| Formula | Symmetry | System | Functional | Remark | Result | experiment |
|---|---|---|---|---|---|---|
| SrAuIn2Ge | I4mm, No. 107 | - | PET-OMat-S (machine-learned potential) | - | volume per atom 25.4 A^3/atom | - |
| Hf2V3Pt | R-3m, No. 166 | - | PET-OMAD-S (machine-learned potential) | - | Voigt–Reuss–Hill shear modulus 64.83 GPa; polycrystalline Young's modulus (Hill) 172.3 GPa; elastic constant C11 235.5 GPa; elastic constant C12 132.1 GPa; elastic constant C13 124.1 GPa; elastic constant C33 286.1 GPa | - |
| Zr3Ti3Te4 | Amm2, No. 38 | - | HSE06+D3(BJ) | - | mean density of states in a window of roughly ±0.4 eV centred on EF 0.439 states/eV per atom; Voigt–Reuss–Hill shear modulus 60.85 GPa; polycrystalline Young's modulus (Hill) 144.3 GPa; maximum phonon frequency at Γ (simulation cell) 274.6 cm-1; Hill-averaged Poisson ratio 0.186 | - |
| MgTi2Pt3 | P4/mmm, No. 123 | - | HSE06 | - | lowest optical-branch frequency at the BZ center (negative for an imaginary mode) 63.85 cm-1 | - |
| GeSi7 | I-42m, No. 121 | - | GFN1-xTB (tight binding) | - | volume per atom 22.3 A^3/atom | - |
| SrIr2P2 | P3221, No. 154 | - | PBE0-1/3 | - | theoretical electronic band gap 1.50 eV | - |
| AlIn3N2PAs | P1, No. 1 | -1% uniaxial deformation along [001] | PBEsol | - | volume per atom 18.7 A^3/atom | - |
| ScAsSSe3 | P1, No. 1 | - | r2SCAN | - | volume per atom 26.9 A^3/atom | - |
| ZnCdO2 | P4/mmm | +2.4% uniaxial strain along [001] | r2SCAN | - | mean transverse strain ε_trans -0.788 % | - |
| SnGe | P-3m1, No. 164 | - | PBEsol | - | electrical resistivity at 300 K 65.2 μΩ cm | - |
| TiMo2TaSi4 | Pmm2, No. 25 | - | PBEsol | without LO-TO splitting | highest Γ-point phonon frequency 423 cm-1 | - |
| GeSe2 | P41212 | - | PBEsol | - | lowest optical-branch frequency at the BZ center (negative for an imaginary mode) 35.78 cm-1 | - |
| α-strontium metasilicate | C2/c, No. 15 | +2.4% (001) biaxial strain | HSE06 | - | theoretical electronic band gap 6.28 eV | - |
| RbLaIn2I6 | R3 | - | PBEsol | - | volume per atom 47.1 A^3/atom | - |
| RbTl2NbSe4 | I-42m, No. 121 | at 3 GPa | r2SCAN | - | theoretical minimum direct band gap 1.902 eV | - |
| Ca2PdIn | P4/mmm | - | TPSS | - | theoretical electronic band gap 0.00 eV | - |
| SrCu2P4 | I4/mmm, No. 139 | - | HSE06 | - | mean density of states in a window of roughly ±0.2 eV centred on EF 0.218 states/eV per atom | - |
| BaBi2O4 | C2/m, No. 12 | - | rVV10 | - | volume per atom 19.7 A^3/atom | - |
| AgBS2 | I-42d, No. 122 | - | AM05 | - | theoretical electronic band gap 1.98 eV | - |
| NbCu2Zn3 | P4/mmm, No. 123 | - | r2SCAN | - | ρλ along the c-axis 12.87 10⁻¹⁶ Ω m² | - |
| KCuSe | Cmcm, No. 63 | using the KCuS cell parameters | r2SCAN | - | avg. NN distance rNN 2.547 Å; average distance from the Se site to its 2 nearest neighbors 2.251 Å | - |
| La2Al3Ga | Pmm2, No. 25 | - | HSE06 | - | theoretical electronic band gap 0.00 eV | - |
| Al6PAs2Sb3 | P3m1, No. 156 | ε_biax = +1.5% in the (0001) plane, all other strains zero | M05 | - | theoretical electronic band gap 1.50 eV | - |
| SnSi2Ge2 | Cm | - | PBEsol | without LO-TO splitting | highest Γ-point phonon frequency 395 cm-1 | - |
| AuSbAs | P3m1, No. 156 | - | HSE06 | - | lowest optical-branch frequency at the BZ center (negative for an imaginary mode) 92.11 cm-1 | - |
| CaLi2In | Fm-3m, No. 225 | - | rSCAN | - | mean density of states in a window of roughly ±0.2 eV centred on EF 0.611 states/eV per atom; average band velocity magnitude at EF 4.417 10⁵ m/s | - |
| gallium(III) oxide (Ga2O3) | R-3, No. 148 | - | HSE06 | - | theoretical electronic band gap 4.61 eV | Ga2O3 (C2/m): band gap 4.8 eV (approximate) |
| Ag3Ga | Pm-3m, No. 221 | -0.8% (111) biaxial strain | PET-OMat-S (machine-learned potential) | - | E(ε) − E(0) 1.034 meV atom⁻¹; average in-plane stress (σxx + σyy)/2 (tensile > 0) -1.187 GPa | - |
| Zr3ZnAl2 | P4/mmm, No. 123 | - | AM05 | - | mean density of states in a window of roughly ±0.2 eV centred on EF 0.863 states/eV per atom | - |
| Ba3Zn3AsP2H3 | R3, No. 146 | - | PBEsol | - | θD from the mean sound velocity 332.9 K | - |
| GaAlAs2 | Pmc21 | - | r2SCAN | - | lowest optical-branch frequency at the BZ center (negative for an imaginary mode) 62.07 cm-1; lattice thermal conductivity (κxx + κyy + κzz)/3 at 300 K 37.67 W m-1 K-1; κl,avg (300 K, no isotope scattering) 38.29 W m-1 K-1 | Al0.5Ga0.5As (alloy, F-43m): thermal conductivity 11 W/(m K) (alloy) |
| Cs2Li2SnO4 | C2/m | - | r2SCAN | - | volume per atom 15.1 A^3/atom | - |